DFT results

crystal; symmetry; system; theory; remark; result
Mg3AuAg2; #123; -; optB86b-vdW; -; density of states within about 0.2 eV of the Fermi energy 0.295 states/eV per atom
SrMgAuAg; #160; (11-20) surface plane, 9.4 Å thick film; DFT-HSE06; -; work function 3.41 eV
KNaTlPO4; #82; -; MS0; -; E_f -2.06 eV per atom
BaIrRh2In4; #166; (10-10) surface plane, 5.2 Å thick film; DFT-r2SCAN; -; work function 3.60 eV
HfSnS2Te2; #8; neutral V_Sn (next to 4 S and 2 Te), supercell of 36 atoms; DFT-r2SCAN; doubtful: the average over energy may be far from the value at the Fermi level itself, and can even change the other way; density of states within about 0.4 eV of the Fermi energy 0.119 states/eV per atom
PdIn6; #123; Ga_In (site 1 of 3), site fraction 1/24; DFT-PBEsol; -; density of states within about 0.4 eV of the Fermi energy 0.457 states/eV per atom
Rb2OsO4; #121; -; DFT-r2SCAN; -; volume 24.8 Å3/atom
AuCuF6; #14; (010) surface plane, 8.3 Å thick film; SevenNet-0 (machine-learned potential); -; specific surface energy 0.34 J/m^2
MoRu2; -; film, in (0001) orientation,, ~13 Å thick, outermost Ru replaced by Co; DFT-PBEsol; -; work function 4.44 eV
ScGeSe; P4/nmm; -; MACE-MPA-0 (machine-learned potential); -; "VRH shear modulus G 47.67 GPa; Young's modulus (Voigt–Reuss–Hill average) 115.1 GPa; elastic modulus C11 162.0 GPa; elastic modulus C12 45.91 GPa; elastic modulus C13 31.97 GPa; elastic modulus C33 82.15 GPa"
UBiTe; #129; (100) surface plane, 4.3 Å thick film; PBEsol+D4; -; computed band gap 0.00 eV
Ga2AlBAs4; #160; (11-20) surface plane, 7.7 Å thick film; DFT-r2SCAN; -; specific surface energy 0.60 J/m^2
ε-tungsten hemicarbide; -; Na_W, site fraction 1/18; vdW-DF-C09; doubtful: it includes the strain energy of another functional's geometry; substitution energy 1.92 eV
Mg3ZrAu2; Pmc21; (110) surface, 4.0 Å film; DFT-HSE06; -; work function 3.64 eV
Ag2CuSnS4; #82; In_Sn, site fraction 1/4; AM05; -; density of states within about 0.4 eV of the Fermi energy 0.585 states/eV per atom
La6As2P3S; P-1; -; DFT-r2SCAN; -; density of states within about 0.4 eV of the Fermi energy 0.206 states/eV per atom
TiAl3-type Pd3In; -; Be_Pd (site 2 of 2), site fraction 1/24; DFT-HSE06; -; density of states within about 0.4 eV of the Fermi energy 0.266 states/eV per atom
MgCdO2; Pmmn; (100) surface, 9.4 Å film; DFT-HSE06; -; computed lowest direct band-gap energy E_dir 1.607 eV
CrMn5Fe2; #139; neutral Fe_Mn (next to 4 Fe and 8 Mn), supercell of 32 atoms; r2SCAN+rVV10; doubtful; "spin polarization around the Fermi energy -37.42 %; total magnetization of the cell 72.24 Bohr magnetons; maximum atom-resolved spin moment 3.570 Bohr magnetons"
PdCuAl2; #225; -; DFT-HSE06; -; computed band gap 0.00 eV
SrAl2H2; P-3m1; (11-20) surface, 6.8 Å film; DFT-PBEsol; -; density of states within about 0.2 eV of the Fermi energy 0.516 states/eV per atom
NaAl23N24; #146; -; optB88-vdW; -; maximum atom-resolved spin moment 0.331 Bohr magnetons
Ca5SbP2; I4/mcm; neutral Sb-on-Ca antisite (3-fold site), 32-atom cell; DFT (LDA); -; density of states within about 0.4 eV of the Fermi energy 0.268 states/eV per atom
Ag3Al; #12; (100) surface plane, 4.0 Å thick film; DFT-PBEsol; doubtful: the cells may differ in a second way, such as a distortion that only some of them made, so their differences needn't come from the stated change; specific surface energy 1.14 J/m^2